First-principles data

* HO–Si(NH)–S–Si–SH surface dimer at +2% strain: r2SCAN ΔSCF with a full core hole N 1s chemical shift -1.43 eV, Si 2p CLS (right atom) 1.30 eV
* NC–Si–Si–F dimer with S inserted into the dimer bond (+1.6% applied strain): r2SCAN ΔSCF with a full core hole N 1s chemical shift -1.22 eV, Si 2p CLS (right atom) 1.28 eV
* oxygen-bridged silicon dimer with NC– (left) and –CH3 (right) terminations at a strain of +0.5%: VASP (PBE, initial state) N 1s chemical shift -0.35 eV, ΔBE(Si 2p, left atom) 0.79 eV
* F–Si(NH)–S–Si(O)–Cl dimers: VASP (PBE, initial state) N 1s chemical shift -0.82 eV, ΔBE(Si 2p, left atom) 0.75 eV, Si 2p CLS (right atom) 1.16 eV
* surface with H-Si-O-Si(NH)-OCH3 dimer units: VASP (PBE, half hole) N 1s chemical shift -1.27 eV, Si 2p CLS (right atom) 1.76 eV
* H2N–Si–Si(O)–H dimers: Quantum ESPRESSO (PBE, equivalent core) N 1s chemical shift -0.11 eV, ΔBE(Si 2p, left atom) 0.46 eV, Si 2p CLS (right atom) 0.62 eV
* oxygen-bridged silicon dimer with NC– (left) and –SH (right) terminations at a strain of +2%: VASP (PBE, half hole) N 1s chemical shift -1.08 eV, ΔBE(Si 2p, left atom) 1.42 eV
* NC–Si–NH–Si(O)–F dimers at −1% strain: Quantum ESPRESSO (PBE, equivalent core) N 1s chemical shift -1.26 eV, ΔBE(Si 2p, left atom) 1.39 eV